Computed values

1. (116) ScCoNiSi$_3$ surface in I4/mmm, no spin: r²SCAN E$_{surf}$ 1.90 J m⁻²
2. (2$\bar{1}$$\bar{1}$6) Zr$_2$Se$_3$ surface in R$\bar{3}$: r²SCAN E$_{surf}$ 0.65 J m⁻²
3. (310) Mg$_4$CdSe$_5$ surface in I$\bar{4}$: r2SCAN+rVV10 E$_{surf}$ 0.71 J m⁻²
4. (20$\bar{2}$3) La$_2$NiP$_2$ surface in P6$_3$/mmc, no spin: r²SCAN E$_{surf}$ 1.14 J m⁻²
5. (010) SrSn$_2$O$_3$ surface in Pnma: r2SCAN+rVV10 E$_{surf}$ 0.18 J m⁻²
6. (010) Y$_2$Ti$_3$O$_9$ surface in Pnma: r²SCAN E$_{surf}$ 1.22 J m⁻²
7. (21$\bar{3}$1) Y$_3$MoO$_6$ surface in R$\bar{3}$: r2SCAN+U E$_{surf}$ 1.43 J m⁻²
8. (01$\bar{1}$1) La$_2$TeS$_2$ surface in P$\bar{3}$m1: r2SCAN+rVV10 E$_{surf}$ 0.58 J m⁻²
9. (321) Ni$_3$Sn$_7$ surface in Im$\bar{3}$m, no spin: r²SCAN E$_{surf}$ 0.38 J m⁻²
10. (102) Ca$_3$GdTe$_4$ surface in Pmmm: r²SCAN E$_{surf}$ 0.36 J m⁻²
11. (041) Ca$_2$GaN surface in Cmcm: r²SCAN E$_{surf}$ 0.84 J m⁻²
12. Pd5HgZn2 in I4/mmm, (100) surface: r2SCAN+rVV10 E$_{surf}$ 1.70 J m⁻²
13. (10$\bar{1}$4) Ba$_2$SrTeO$_6$ surface in R$\bar{3}$: r²SCAN E$_{surf}$ 1.12 J m⁻²
14. (010) PtGe$_2$ surface in Pnnm: r²SCAN E$_{surf}$ 1.18 J m⁻²
15. γ-S3O9 in Pna21, (021) surface: r2SCAN+rVV10 E$_{surf}$ 0.14 J m⁻²
16. (0001) Zr$_3$Co$_8$Ga surface in R3m: r²SCAN E$_{surf}$ 1.99 J m⁻²
17. Li3Ni7P4 in C2/m, (10-1) surface, no spin: r²SCAN E$_{surf}$ 1.32 J m⁻²
18. β-Ca2SiO4 in P21/c, (10-1) surface: r²SCAN E$_{surf}$ 0.89 J m⁻²
19. La3HgO2 in C2/m, (001) surface: r²SCAN E$_{surf}$ 0.65 J m⁻²
20. Sc2Mg3Ni2 in Cmmm, (111) surface, no spin: r²SCAN E$_{surf}$ 1.14 J m⁻²
21. ZrCoGa in P-62m, (11-20) surface: r²SCAN E$_{surf}$ 2.09 J m⁻²
22. monoclinic Li2SnO3 in C2/c, (001) surface: r²SCAN E$_{surf}$ 0.77 J m⁻²
23. (001) La$_3$Mg$_7$In$_4$ surface in C2/m: r2SCAN+rVV10 E$_{surf}$ 0.98 J m⁻²
24. (103) BaCu$_2$O$_2$ surface in I4$_1$/amd: r²SCAN E$_{surf}$ 0.73 J m⁻²
25. (001) Sr$_3$MgZn$_3$ surface in Imm2: r²SCAN E$_{surf}$ 0.38 J m⁻²
26. (105) BiSc$_3$Te$_2$ surface in Immm: r2SCAN+rVV10 E$_{surf}$ 0.68 J m⁻²
27. (010) BiTaO$_4$ surface in Pbcn: r2SCAN+rVV10 E$_{surf}$ 0.69 J m⁻²
28. (14$\bar{5}$0) LiMg$_6$ surface in R$\bar{3}$: r²SCAN E$_{surf}$ 0.67 J m⁻²
29. La3MgN in Pm-3m, (210) surface: r²SCAN E$_{surf}$ 0.89 J m⁻²
30. (151) Y$_3$Ge$_7$ surface in Cmmm: r²SCAN E$_{surf}$ 0.70 J m⁻²
31. Hf2CuSi2 in C2/m, (20-1) surface: r²SCAN E$_{surf}$ 1.88 J m⁻²
32. Mg2GeSiN4 in Pc, (001) surface: r²SCAN E$_{surf}$ 2.02 J m⁻²